We ran r²SCAN+rVV10 on adsorbed HfCl₄ on amorphous Al₂O₃ at an OH coverage of 7.2 groups per nm² (molecularly adsorbed at 0.90 per nm²) (remark: one small patch, and a learned potential made the glass; the surface is metastable, as it has a lower form; a bond of the surface opens) and found that its net Bader charge on the adsorbate is -0.18 e and its vacuum level shift on adsorption is 1.34 eV.
When gaseous Co(CO)3(NO) (name: tricarbonyl(nitrosyl)cobalt) is calculated with PBE0-D3(BJ)//ωB97X-D3(BJ), the vertical ionization energy is 8.47 eV.
When the reaction SiH2Cl2* → SiH2Cl* + Cl* on Ni/Si-terminated NiSi(111) is calculated with rev-vdW-DF2 (remark: the saddle is mainly another motion than the bond's breaking; further bonds break past the saddle), the Si-Cl distance in the transition state (breaking bond) is 2.07 Å, the magnitude of the transition state's imaginary frequency (rigid slab) is 148 cm-1, the net Bader charge on the adsorbate in the transition state is -0.07 e and the zero-point correction to the forward barrier is -0.03 eV.
When the Σ83 (119)[1-10] symmetric tilt grain boundary in rock-salt HfN is calculated with LAK + Landauer transport (remark: the same calculation in r2SCAN missed its lab check on pure metals' clean boundaries; may depend on the cell's size), the specific resistance is 1.70 fΩ m², the mean electron reflection probability is 64.6 % and the Landauer conductance per area is 0.3808 ×10¹⁵ S/m².
We ran RPBE//r²SCAN+rVV10 on the reaction SiMe3(NHSiMe3) → Si2C5H16N* + CH3* (SiMe3(NHSiMe3) = hexamethyldisilazane) on clean (110) surface of tungsten (simulation cell cross-section 1.13 nm²) (remark: not checked against measurements) and found that its reaction energy (from the separated reactants to the adsorbed products, with the surface annealed) is 0.40 eV.
When a Si atom (bonded to 4 N at 1.67 to 1.90 Å; 3.3 Å from the defect's centre; 0.4 Å into the amorphous Si3N4 from the interface at the N face (000-1) of Al0.25Ga0.75N) at an N vacancy (charge +1; 1.4 Å into the amorphous Si3N4 from the interface at the N face (000-1) of Al0.25Ga0.75N) in a stack of Si₃N₄ on polar Al₀.₂₅Ga₀.₇₅N surfaces is calculated with HSE06 ΔSCF (remark: atoms' shifts narrowly missed their lab check; one small model of the interface; atoms move off their sites; the frozen core made Si's shifts 12% too large in test molecules), the core-level Si 2p binding-energy shift (relative to the mean line inside the amorphous Si3N4 without the defect) is 0.20 eV.
We ran r2SCAN on an In atom (neighbours O at 2.01, 2.11, 2.11 and 2.19 Å; nearest metal In at 3.05 Å; 2.18 Å from the defect) with the most spin in its sphere at an O vacancy (charge +1; the missing O was bonded to 4 In; nearest metals In at 2.2 Å, In at 2.2 Å, In at 2.3 Å, In at 2.3 Å and In at 3.4 Å) in amorphous In-Ga-Zn oxide (In:Ga:Zn = 10:1:1) (remark: a learned potential made the glass; it may ionize in a larger cell; this form is never the stable one in HSE06) and found that its net s spin on the atom (in its PAW sphere) is 0.048 electrons, its net p spin on the atom (in its PAW sphere) is 0.041 electrons and its net d spin on the atom (in its PAW sphere) is 0.007 electrons.
We ran ωB97M(2)//PBE0-D3(BJ) on the gas-phase reaction Ti(NMe2)(OMe)3 → Ti(NMe2)(OMe)2 + OMe (remark: not checked against measurements) and found that its bond dissociation enthalpy at 298 K is 400.4 kJ/mol.
When a C atom (bonded to 3 H and N; one of 3 alike) of gaseous (tert-butylimido)tris(ethylmethylamido)tantalum (Ta(NtBu)(NEtMe)3) (isolated gas-phase molecule) is calculated with PBEsol ΔSCF on r²SCAN+rVV10 geometries (remark: its lab check passed, but lacked some of these elements), the core-level C 1s binding energy (from the vacuum level, calibrated to one measured line) is 290.83 eV and the core-level C 1s binding-energy shift (relative to C bonded to 4 H in gaseous CH4) is -0.01 eV.
When CH₃CH(CH₃)NCH₂ adsorbed on the Al/Co termination of CoAl(110) is calculated with RPBE//rev-vdW-DF2 (remark: the same calculation in rev-vdW-DF2 missed its lab check), the adsorption energy (negative if bound) is -0.81 eV and the formation energy (against CH4(g), NH3(g) and H2(g)) is 3.93 eV.
When the band of the rock of CH3 bonded to Si (mixed with the rock of NH2 bonded to Al; the 2nd highest in wavenumber of 3 such; 2 modes per cell) at the reacting site after the step N-H* + SiMe3(NMe2) → N-SiMe3* + HNMe2 on AlN(101̄0) passivated with one NH₂ group on every outermost Al and one H atom on every outermost N (supercell cross-section 0.9 nm²) is calculated with r²SCAN+rVV10 (remark: the product may have lower forms), the share of the named motion in the band is 54 %.
We ran TASK on germanium on the indium site near the interface of a-Al₂O₃ on a-In₃GaZn₂O₈ (a-In₃GaZn₂O₈ side of interface 1, d = 2.3 Å) (remark: one site in one model; shallow levels aren't counted) and found that its stable charge across the gap of amorphous In3GaZn2O8 is 1 e.
We ran HSE06+rVV10 on r²SCAN+rVV10 geometries on Zn adatom on suspended single-layer 1H-MoS₂ with a single Re_Mo substitution (remark: the same calculation in r2SCAN+rVV10 missed its lab check) and found that its binding energy (at its deepest site, against the free atom, positive if bound) is 0.20 eV, its energy relative to the free atom (at the transition state for passing through) is 3.75 eV, its energy relative to an adatom on the pristine sheet (at its deepest site) is 0.01 eV and its energy relative to an adatom on the pristine sheet (at the transition state for passing through) is 3.96 eV.
We ran r2SCAN on an O atom (bonded to 1 Ga and 2 Zn; 2.27 Å from the defect) at an O vacancy holding one H (charge +1; as H on metal; the missing O was bonded to 3 Ga and 1 Zn; nearest metals Ga at 2.1 Å, Zn at 2.2 Å, Ga at 2.4 Å, Ga at 2.5 Å and Ga at 3.1 Å) in low-density amorphous InGaZnO₄ (5.53 g/cm³) (remark: not checked against measurements; a learned potential made the glass; the structure isn't a minimum in HSE06; without the cell's charged background, about 0.2 eV higher per unit of positive charge; with the core hole its sign may differ) and found that its initial-state O 1s binding-energy shift (relative to its element's mean in the defect-free film) is -0.50 eV and its initial-state O 1s binding-energy shift (relative to the same atom without the defect) is -0.14 eV.
We ran RPBE//r²SCAN+rVV10 on the reaction SiMe3(NMe2) → C5H14NSi* + H* (by C-H scission; SiMe3(NMe2) = (dimethylamino)trimethylsilane) on bare C54-TiSi2(001) (1.57 nm² cell) (remark: r2SCAN+rVV10 missed its lab check on barriers; includes a rearrangement of the surface; the slab has a lower form) and found that its activation barrier (from the adsorbed state) is 0.92 eV.
We ran binary-encounter-Bethe (BEB) theory on Hartree-Fock orbitals with an ωB97M-V threshold on gaseous C2HF (name: fluoroacetylene) and found that its peak total electron-impact ionization cross section is 4.78 Å².
We ran r2SCAN on an O atom (bonded to 2 In and 1 Ga; 2.60 Å from the defect) at an O vacancy holding one H (charge -1; as H on metal; the missing O was bonded to 1 In, 2 Ga and 1 Zn; nearest metals Ga at 1.6 Å, In at 1.8 Å, Ga at 2.1 Å, Zn at 2.6 Å and Zn at 3.6 Å) in amorphous oxide with a metal composition of In:Ga:Zn = 1:2:1 (remark: not checked against measurements; a learned potential made the glass; metals trap two of the electrons, and in HSE06 such forms are almost never as stable as charge +1; without the cell's charged background, about 0.2 eV higher per unit of positive charge; with the core hole its sign may differ) and found that its initial-state O 1s binding-energy shift (relative to its element's mean in the defect-free film) is -0.70 eV and its initial-state O 1s binding-energy shift (relative to the same atom without the defect) is -0.12 eV.
We ran r²SCAN+rVV10 on N₂ on the Ru(0001) surface covered by one monolayer of H occupying fcc threefold hollows (molecularly adsorbed at 0.99 per nm²) and found that its net Bader charge on the adsorbate is -0.01 e and its work function change on adsorption is -0.02 eV.
We ran r²SCAN with semicore states on an O atom (bonded to 2 In and 1 Ga at 1.83 to 2.21 Å) in amorphous oxide with a metal composition of In:Ga:Zn = 2:1:2 (non-defective cell, melt-quench realization 3) (remark: such values missed their lab check; a learned potential made the glass) and found that its quadrupole coupling C_Q of ¹⁷O is 4.47 MHz.
When the gas-phase ion-pair formation e⁻ + MeSO3H → CH2SO2OH⁺ (as loosely held pieces) + H⁻ + e⁻ (parent molecule: methanesulfonic acid) is calculated with PBE0-D3(BJ)//ωB97X-D3(BJ) (remark: not checked against measurements; DFT may falsely share the charge between the ion's pieces), the thermochemical threshold energy at 0 K is 10.76 eV.
We ran r2SCAN on the point defect V_{O} in rutile tin dioxide (space group P4₂/mnm, no. 136) (charge state +2) (remark: such values missed their lab check) and found that its initial-state O 1s binding-energy shift from the perfect crystal (one atom 2.5 Å from the defect's centre) is 1.44 eV, its initial-state O 1s binding-energy shift from the perfect crystal (mean over 4 atoms 2.8 Å from the defect's centre, the lower in value of 2 sorts there) is 0.96 eV, its initial-state O 1s binding-energy shift from the perfect crystal (mean over 2 atoms 2.8 Å from the defect's centre, the higher in value of 2 sorts there) is 0.99 eV, its initial-state O 1s binding-energy shift from the perfect crystal (mean over 2 atoms 2.9 Å from the defect's centre) is 0.92 eV, its initial-state O 1s binding-energy shift from the perfect crystal (mean over 2 atoms 3.2 Å from the defect's centre) is 0.76 eV and its initial-state O 1s binding-energy shift from the perfect crystal (one atom 3.5 Å from the defect's centre, the lower in value of 2 sorts there) is 0.52 eV.
We ran CCSD(T)//ωB97X-D3(BJ) on gaseous SnMe2Br (name: bromodimethyltin) (remark: not checked against measurements) and found that its vertical ionization energy is 7.81 eV, its adiabatic ionization energy is 6.92 eV, its vertical electron affinity is 1.72 eV, its adiabatic electron affinity is 2.44 eV and its anion vertical detachment energy is 2.87 eV.
We ran RPBE on r²SCAN geometries on the point defect Mo_{Ru} in RuTi (space group Pm3̄m, no. 221) (element-rich limits at μi = μi(pure element) or where a vacancy formation energy reaches zero, other compounds neglected) (remark: not checked against measurements) and found that its solution energy (Ru-rich, Mo from bulk Mo) is 0.94 eV and its solution energy (Ti-rich, Mo from bulk Mo) is -0.54 eV.
We ran r²SCAN+rVV10 on Zr(NMe2)4 adsorbed on a free monolayer of MoS2 (molecularly adsorbed at 0.72 per nm²) (remark: not checked against measurements) and found that its adsorption energy (negative if bound) is -0.84 eV.
When the reaction Si(nBu)(OH)3 → C4H11O3Si* + H* (by C-H scission; Si(nBu)(OH)3 = butyltrihydroxysilane) on bare Cu(111) (0.88 nm² cell) is calculated with rev-vdW-DF2//r²SCAN+rVV10 (remark: not checked against measurements), the reaction energy (from the separated reactants to the adsorbed products, with the surface annealed) is 0.10 eV.
When the gas-phase reaction SbH2(NiPr2) → SbH + HNiPr2 is calculated with transition-state theory on ωB97M(2)//PBE0-D3(BJ) (remark: not checked against measurements; the products need a change of spin), the log10 of the high-pressure rate constant in s⁻¹ (200 °C) is -5.0, the log10 of the high-pressure rate constant in s⁻¹ (300 °C) is -1.8 and the log10 of the high-pressure rate constant in s⁻¹ (400 °C) is 0.5.
When a slab model of the monoclinic ZrO₂ (101) surface (P21/c, free-standing, 7 cation layers) (bare surfaces) is calculated with PBEsol on r²SCAN+rVV10 geometries (remark: not checked against measurements), the surface energy (mean of both faces) is 1.61 J/m2, the energy relative to the bulk monoclinic (P21/c) phase is 595.8 meV per cation and the magnitude of the difference between its faces' vacuum levels is 0.00 eV.
When an O atom (bonded to 2 In and 2 Zn; 3.40 Å from the defect) at interstitial H (charge -1; as a hydroxyl; nearest metals Zn at 2.4 Å, Zn at 2.6 Å, Zn at 2.7 Å, Zn at 2.7 Å and Zn at 2.9 Å) in amorphous oxide of In and Zn in the atomic ratio 1:1 is calculated with r2SCAN (remark: not checked against measurements; a learned potential made the glass; it may ionize in a larger cell; metals trap two of the electrons, and in HSE06 such forms are almost never as stable as charge +1; includes a lasting rearrangement of the glass; without the cell's charged background, about 0.2 eV higher per unit of positive charge; with the core hole its sign may differ), the initial-state O 1s binding-energy shift (relative to its element's mean in the defect-free film) is -0.34 eV and the initial-state O 1s binding-energy shift (relative to the same atom without the defect) is -0.19 eV.
We ran r²SCAN+rVV10 on wurtzite AlN with Hf on 6.25% of the cation sites and compensating vacancies on 2.08% of the cation sites (stress-free, one quasi-random Al44Hf3N48 cell) and found that its effective coordination number of Al is 4.0, its mean bond length of Al is 1.892 Å, its effective coordination number of Hf is 4.2, its mean bond length of Hf is 2.047 Å, its effective coordination number of N is 3.9 and its mean bond length of N is 1.898 Å.
When H₃PO₄-induced splitting of Si(OSiH₃)(OH)₂-OSiH₃ (SiO₂ model cluster) at its Si–O bond under aqueous conditions (1 M etchant, 3 more waters treated explicitly, associative channel) is calculated with ωB97M-V/SMD//B3LYP-D4 (remark: this method missed its lab check), the gas-phase electronic part of the Gibbs energy barrier at 25 °C is -67.2 kJ/mol, the continuum solvation part of the Gibbs energy barrier at 25 °C is 60.1 kJ/mol, the zero-point part of the Gibbs energy barrier at 25 °C is 9.0 kJ/mol, the thermal enthalpy part of the Gibbs energy barrier at 25 °C is -7.8 kJ/mol and the entropic (-TΔS) part of the Gibbs energy barrier at 25 °C is 75.2 kJ/mol.
When gaseous ZnMeCl (name: chloro(methyl)zinc) is calculated with CCSD(T)//ωB97X-D3(BJ) (remark: not checked against measurements), the adiabatic ionization energy is 10.34 eV, the adiabatic electron affinity is 0.11 eV and the anion vertical detachment energy is 1.21 eV.
We ran HSE06 ΔSCF on r²SCAN+rVV10 geometries on a C atom (in C4F6; bonded to 2 F and C, and to Ge of the surface) of reacted hexafluorobutadiene (inserted into a surface Ge-Si bond) on H/Si₀.₅Ge₀.₅(100)-(2×1) with two H per dimer, one on each atom (adsorption density 0.82 nm⁻²) (remark: its lab check passed, but had no case like this; one random arrangement of the alloy; other products may be lower) and found that its core-level C 1s binding energy (from the vacuum level of the adsorbate-free surface, calibrated to one measured line) is 293.62 eV.